LaLuAg$_{2}$Te$_{4}$ (Cmm2, #35); r2SCAN+rVV10; density 7.11 g/cm³; energy above competing phases 48 meV/atom; cohesive energy 4.21 eV/atom
NaLiS (P4/nmm, #129); DFT-HSE06; net magnetic moment 0.0 μB per atom
Sr$_{3}$Zr$_{2}$O$_{7}$ (I4/mmm, #139); DFT-HSE06; theoretical least direct gap 5.03 eV
Ca2NiIrN2 (P42/mnm); r2SCAN+rVV10; share of sunlight that a flat surface absorbs 49 %; plasmonic quality −ε1/ε2 at 633 nm 0.08; reflectance at 633 nm 46 %
LuPtB (Pnma, #62); DFT-PBE; density 13.94 g/cm³; energy above competing phases 266 meV/atom; cohesive energy 6.00 eV/atom; states at Fermi level 0.48 per eV per atom
W$_{2}$Mo$_{3}$Se$_{2}$S$_{8}$ (P3m1, #156); r2SCAN+D4; net magnetic moment 0.0 μB per atom
PbScO$_{2}$F (P4/mmm, #123); DFT-HSE06; theoretical band gap 2.6 eV
YPtP (P$\bar{6}$m2, #187), temperature: 1600; PET-MAD, by classical dynamics at 300 K; linear thermal expansion at 300 K in dynamics under a universal potential 12.2 10⁻⁶/K
Cs$_{3}$BiBr$_{6}$ (C2/c, #15); DFT-HSE06; theoretical least direct gap 3.98 eV
YRhBi (F$\bar{4}$3m, #216); DFT-PBE; net magnetic moment 0.0 μB per atom
NaReO$_{2}$F$_{4}$ (P$\bar{4}$2$_{1}$m, #113); DFT-HSE06; theoretical least direct gap 5.05 eV
monoclinic AlNbO$_{4}$; DFT-PBEsol; volume 12 Å³ per atom
BiPtI (P4/nmm, #129); r2SCAN+rVV10; formation energy -0.3 eV per atom
PbCO$_{3}$ (R3m, #160), gap: HSE06, wavelength: 589, thickness: 500; PBE with spin-orbit coupling, by independent particles and with the shift to HSE06's gap, at long wavelengths; long-wave refractive index by independent particles with spin-orbit coupling 2.06; long-wave birefringence by independent particles with spin-orbit coupling 0.279
AcGaO$_{3}$ (R$\bar{3}$c, #167); DFT-r2SCAN; mean electron effective mass 0.34 electron masses
LiMgAlO$_{3}$ (C2/m, #12); DFT-HSE06; net magnetic moment 0.0 μB per atom